Computed values

| Compound | Space group | Case | Method | Remark | Result | experiment |
|---|---|---|---|---|---|---|
| W2Mo2Se3Te5 | P3m1 | - | rev-vdW-DF2 | - | volume 23.5 Å³ per atom | - |
| Al₆P₂AsSb₃ | Pmm2 | - | GGA-PBEsol | - | volume 24.9 Å³ per atom | - |
| MoSeTe | P6̄m2 | - | MACE-MPA-0+D3(BJ) (machine-learned potential) | without LO-TO splitting | highest zone-center phonon 316 cm⁻¹ | - |
| NbS2 | P42/mnm | - | HSEsol | - | calculated band gap 0.00 eV | NbS2 (2H, P63/mmc): band gap 0 eV (a metal, no gap) |
| InY₃O | Pm3̄m | - | GGA-PBEsol | - | bulk modulus 90 GPa | - |
| Sc₃InO₆ | Cm | - | MACE-MPA-0 (machine-learned potential) | - | lowest optical phonon at the zone centre (negative if imaginary) 65.56 cm⁻¹ | - |
| Zr2RhGa | Pmmm | - | GGA-PBEsol | - | volume 17.5 Å³ per atom | - |
| SnK₂Cl₆ | Fm3̄m | ε = +2.4% along [110], all other strain components zero | LDA | - | electron effective mass 0.38 electron masses | - |
| CdI2-type FeI₂ | - | ε_biax = -4.5% in the (0001) plane | LDA | - | density of states within about 0.4 eV of the Fermi level 1.200 states/eV per atom; largest spin moment on one atom 3.200 μB | unstrained FeI2 (CdI2 type, P-3m1): ordered moment 3.7 μB (for Fe) |
| PtIrW₂ | Pmm2 | - | r²SCAN | - | formation energy -0.28 eV per atom | - |
| MnFe3Co2Ni2 | Fmmm | +2% biaxial strain in the (001) plane | LDA | - | density of states within about 0.2 eV of the Fermi level 1.157 states/eV per atom; spin polarisation near the Fermi level -61.71 %; largest spin moment on one atom 3.066 μB | - |
| zinc-blende Si₀.₅Ge₀.₅ | - | - | MS2 | doubtful: it includes the strain energy of another functional's geometry | energy relative to the R-3m structure 19.43 meV/atom | - |
| ZrCu | Cm | - | GGA-PBE | - | formation energy -0.14 eV per atom | - |
| ordered MgGe₀.₅Si₀.₅O₃ | R3 | - | GGA-PBEsol | - | electron effective mass 0.40 electron masses | - |
| GaInO₃ | Pm3̄m | - | revTPSS | - | formation energy -1.18 eV per atom | - |
| Mo₃NbC₂N₂ | Pm | ε_biax = -0.8% in the (010) plane | r²SCAN | - | density of states within about 0.2 eV of the Fermi level 0.258 states/eV per atom; energy relative to the unstrained cell 3.506 meV/atom; mean in-plane stress, positive in tension -6.431 GPa | - |
| PbSe | - | sheet, biaxially strained in plane by +2.4% | r²SCAN | - | hole mass (harmonic mean over directions) 0.174 m_e; energy relative to the unstrained cell 12.08 meV/atom; mean in-plane stress, positive in tension 1.599 N/m | - |
| GaHgSSe | R3m | - | LDA | - | volume 22.7 Å³ per atom | - |
| YGa₄InN₆ | P3m1 | ε_biax = -1% in the (0001) plane | GGA-PBEsol | - | lattice constant a 3.292 Å; lattice constant c 16.45 Å; density 6.097 g/cm³; mean distance to the nearest neighbour 1.976 Å; shortest distance from Ga to its first shell of neighbours 1.923 Å; longest distance from Ga to its first shell of neighbours 2.001 Å | - |
| GeSiO₃ | Amm2 | - | HSE06@PBE | - | calculated smallest direct gap 3.990 eV | - |
| Al5N2P2As | I-4m2 | - | GGA-PBEsol | - | density 3.090 g/cm³; mean distance to the nearest neighbour 2.133 Å; lattice constant a 3.601 Å; lattice constant c 24.85 Å; mean distance from the Al site to its first shell of neighbours 2.158 Å | - |
| HfZrTiN3 | P3m1 | +0.75% biaxial strain in the (0001) plane | SevenNet-0 (machine-learned potential) | - | volume 11.3 Å³ per atom | - |
| AlInCdO₄ | Imma | - | GGA-PBE | - | volume 12.6 Å³ per atom | - |
| Fe₂Mn | P3̄m1 | - | GGA-PBE | - | volume 11.3 Å³ per atom | - |
| GaYN2 | P3m1 | - | GGA-PBEsol | - | volume 14.6 Å³ per atom | - |
| InScO₃ | P6₃/mmc | - | r²SCAN | - | static dielectric constant 15.3 | - |
| MoS₂ | - | sheet | LAK | - | electron affinity 4.18 eV | - |
| NiMo | P4/mmm | ε_biax = +0.8% in the (001) plane | LDA | - | volume 12.5 Å³ per atom | - |
| Fe₇NiN₂ | P4/mmm | - | r²SCAN | - | magnetic moment 1.96 μB per atom | - |
| CdH2O2 | - | sheet | GGA-PBEsol | - | ionization energy 4.31 eV | - |
| ordered Ba₀.₅Sr₀.₅HfO₃ | P4/mmm | ε_biax = -1% in the (100) plane | GGA-PBEsol | - | electron effective mass 0.45 electron masses | - |
| ZrHfO4 | P21 | on the lattice of ZrTiO4 | r²SCAN | doubtful | hole mass (harmonic mean over directions) 1.649 m_e | - |